First-principles data

formula & case & functional & remark & O 1s BE shift (initial state only) vs. mean O BE of the defect-free film [eV] & ΔEB(O 1s, initial state) with respect to the same site in the defect-free cell [eV] \\
\hline
amorphous InGaZnO4 of low density (5.24 g/cm³) & O atom (bonded to 2 Ga and 2 Zn; 3.83 Å from the defect) at an O vacancy holding one H (charge +1; as H on metal; the missing O was bonded to 2 In and 2 Zn; nearest metals In at 2.0 Å, Zn at 2.2 Å, In at 2.2 Å, Zn at 2.3 Å and Ga at 3.4 Å) & r²SCAN & not checked against measurements; a learned potential made the glass; without the cell's charged background, about 0.2 eV higher per unit of positive charge; with the core hole its sign may differ & 0.82 & 0.12 \\